Q: What does PET-MAD-S 1.6 (machine-learned potential) give for Lu2Cr2C3 [C2/m] (under biaxial strain of +0.8% in the (100) plane)?
A: The V/N is 12.6 Å³ per atom.

Task: estimate the PBEsol result for MnAg2 [Pnma].
Answer: formation enthalpy 0.25 eV per atom

Task: estimate the MACE-MPA-0 (machine-learned potential) result for Pt2CoNi9 [P4/mmm].
Answer: modulus of rigidity (Hill average) 97.31 GPa, polycrystalline Young's modulus (Hill) 254.2 GPa, elastic tensor component C11 304.3 GPa, elastic tensor component C12 175.7 GPa, elastic tensor component C13 176.7 GPa and elastic tensor component C33 301.0 GPa

Q: What does r2SCAN give for ScPd6Te [P4/mmm]?
A: The bulk modulus B_0 is 151 GPa.

Q: What does r2SCAN give for In3NAs2 [P3m1] (at 4 gigapascals)?
A: The electronic density of states near the Fermi level (within about 0.4 eV) is 0.100 states/eV per atom.

Task: estimate the PBEsol result for TiZrVS6 [P3m1] (remark: doubtful: it includes the strain energy of another functional's geometry).
Answer: formation enthalpy -1.29 eV per atom

Q: What does r2SCAN give for Fe6In2SnPb3 [Imm2] (at 9 GPa) (remark: not the ground state)?
A: The V/N is 17.7 Å³ per atom.

Q: What does PBEsol give for HgPbSe2 [P-4m2] (on the lattice of CdHgSe2)?
A: The nearest-neighbor distance averaged over all atoms is 2.626 Å and the mean bond length between the Pb site and its 4 nearest neighbours is 2.768 Å.

Task: estimate the PBEsol result for Co4Cu3 [I4/mmm] (constrained to the Co4Pt3 lattice).
Answer: net magnetization 0.95 Bohr magnetons per atom

Q: What does PBEsol give for ScCu2Al3 [P6/mmm]?
A: The formation enthalpy is -0.34 eV per atom.

Q: What does r2SCAN give for Co6NiPd [Pm] (ordered, space group Pm, 67% unlike pairs)?
A: The V/N is 11.3 Å³ per atom.

Task: estimate the PET-MAD-S 1.6 (machine-learned potential) result for SrAgAs [I41md].
Answer: modulus of rigidity (Hill average) 23.59 GPa, polycrystalline Young's modulus (Hill) 61.63 GPa, relative total energy (P-6m2 phase taken as zero) 18.02 meV/atom, Poisson's ratio from the Hill-averaged bulk and shear moduli 0.306, longitudinal acoustic velocity (polycrystalline average) 3.792 km/s and v_t (polycrystal) 2.004 km/s

Task: estimate the PBEsol result for K2Li2CuPdS4 [Cm].
Answer: formation enthalpy -0.85 eV per atom

Q: What does PBEsol give for Mo2Ir3Zn [P4/mmm]?
A: The formation enthalpy is -0.31 eV per atom.

Task: estimate the PBEsol result for Zr4C3O [R-3m].
Answer: formation enthalpy -1.42 eV per atom

Q: What does r²SCAN+D3(BJ) give for Ba5Ga5Sn [P-6m2] (under biaxial strain of +2.4% in the (0001) plane)?
A: The calculated band gap is 0.00 eV.

Q: What does PBEsol give for Pd4AuNiSn4 [Pm]?
A: The bulk modulus B_0 is 130 GPa.

Task: estimate the TASK result for InSeBr [P3m1].
Answer: average electron effective mass 0.68 m0

Task: estimate the PBEsol result for SrCaMoO5 [P1].
Answer: average electron effective mass 3.89 m0

Q: What does MS1 give for Co2NiIn3 [I4/mmm] (ordered, space group I4/mmm, 67% unlike pairs) (remark: doubtful: it includes the strain energy of another functional's geometry)?
A: The formation enthalpy is -0.02 eV per atom.

Q: What does PET-OMat-S (machine-learned potential) give for CoAg2Cu2 [I4/mmm] ((001) biaxial strain, ε_∥ = +2%, ε_⊥ = 0)?
A: The E_strain is 8.353 meV/atom and the average in-plane normal stress (+ tensile, − compressive) is 4.497 GPa.

Task: estimate the HSE06 result for Hf2CoCu3Al2 [P3m1].
Answer: calculated band gap 0.00 eV

Q: What does DD-r²SCANH+SOC give for ScInS2 [P63/mmc]?
A: The calculated band gap is 1.08 eV.

Task: estimate the PBEsol+SOC result for C4H12Br4FeP [F-43m] (under biaxial strain of -1% in the (001) plane).
Answer: largest single-site spin moment (m_max) 3.652 μB and magnitude of the largest atomic orbital magnetic moment 0.067 μB